Computed values

silver iridium fluoride (AgIrF<sub>5</sub>) in C2/c by r²SCAN → highest lattice vibrational frequency 615 1/cm, highest longitudinal-optic mode frequency at the Brillouin zone centre 600 1/cm, phonon band centre 266 1/cm, Debye temperature from the mean phonon frequency 510 K, maximum phonon gap 65 1/cm, vibrational zero-point energy 49.4 meV/atom
Ti<sub>4</sub>SiN<sub>3</sub> in P6<sub>3</sub>/mmc, at T = 600 K by r²SCAN → median mean free path of heat carriers 17 nm, median group velocity v<sub>g</sub> of the heat carriers 4.2 km/s, median phonon scattering time for heat-carrying modes 4.1 ps